Simulation summary

At the r2SCAN+rVV10 level, a shorted metal-ferroelectric-metal structure of Pca2_1 Hf0.5Zr0.5O2(001) with Mo(110) as top and bottom electrodes (thickness 10 cation planes, chemically ordered alloy, bcc-Mo strained in plane to the ferroelectric, atomically sharp interfaces, monodomain, polarization with respect to the cubic fluorite phase) (remark: not checked against measurements) shows an out-of-plane polarization in the film's middle as a share of the bulk's of 98 %.
At the a mean-field microkinetic model on rev-vdW-DF2 (worse than guessing on published processes) level, thermal ALD of Mo on Mo(110) from Mo(CH2CHCH2)Cp(CO)2, then O2 (doses: 10 Pa for 2 s then 100 Pa for 10 s, with 5 s purges) (remark: this model missed its lab check; the precursor already loosens a ligand as it lands; the model has no sink for the precursor's carbon, so any that stays limits growth; saturation is unsure, as dense layers rebuild the surface; no growth of Mo, with solid MoO2 favoured; that may be false, as this functional puts deposition too far uphill) shows a net Mo growth per cycle (100 °C) of 0.00 atoms/nm².
According to rev-vdW-DF2//r2SCAN+rVV10, the reaction O-H* + PCl3 → O-PCl2* + HCl on dried amorphous SiO2 with 1.4 × 10¹⁴ free OH/cm² and strained, exposed surface Si (1.45 nm² supercell) (remark: r2SCAN+rVV10 missed its lab check on barriers; one patch of a glass that a learned potential made; the slab has a lower form) has an activation barrier (from the adsorbed state) of 1.25 eV and a transition-state energy (relative to the separated reactants) of 0.72 eV.
According to LAK on r2SCAN geometries, an H atom (neighbours Zn at 1.67 Å (which has 3 O), In at 2.14 Å (5 O); nearest O at 2.39 and 2.71 Å) at an O vacancy holding one H (charge 0; as H on metal; the missing O was bonded to 3 In and 1 Zn; nearest metals In at 1.9 Å, Ga at 1.9 Å, In at 2.5 Å, In at 3.0 Å and Zn at 3.0 Å) in amorphous In-Ga-Zn oxide (In:Ga:Zn = 4:1:1) (remark: not checked against measurements; a learned potential made the glass; the structure isn't a minimum in HSE06; it may ionize in a larger cell; this form is never the stable one in HSE06) has an isotropic ¹H hyperfine coupling of 89 MHz, a principal ¹H hyperfine value (smallest in size) of 86.0 MHz, a principal ¹H hyperfine value (middle in size) of 87.0 MHz and a principal ¹H hyperfine value (largest in size) of 94.0 MHz.
At the PBEsol ΔSCF on r2SCAN geometries level, interstitial H next to interstitial O in monoclinic ZrO2 (space group P21/c) (charge +1, on the O site with 3 Zr at 2.05 to 2.16 Å, atom: Zr with 8 O at 2.08 to 2.29 Å, 2.2 Å from the defect) (remark: such values missed their lab check, which had only other elements) shows a core-level Zr 3d binding-energy shift (relative to the perfect crystal) of 0.36 eV.
At the G0W0@r2SCAN + r2SCAN relaxation energies level, As on Al's site in zinc-blende AlP (space group F-43m) (remark: not converged with the cell's size; not checked against measurements) shows a transition level above valence band (+2/+1) of 1.08 eV and a transition level above valence band (+1/0) of 1.60 eV.
At the ωB97X-D3(BJ) level, gaseous TeO2 (name: tellurium dioxide) shows a Te-O distance (center to ligand) of 1.771 Å and a O-Te-O angle of 110 degrees.
At the r2SCAN with semicore states level, an O atom (bonded to 3 In at 2.06 to 2.19 Å) in a-In-Ga-O (cation ratio In:Ga = 1:1) (quenched, defect-free, sample ID 1) (remark: such values missed their lab check; a learned potential made the glass) shows a quadrupole coupling C_Q of ¹⁷O of 4.77 MHz.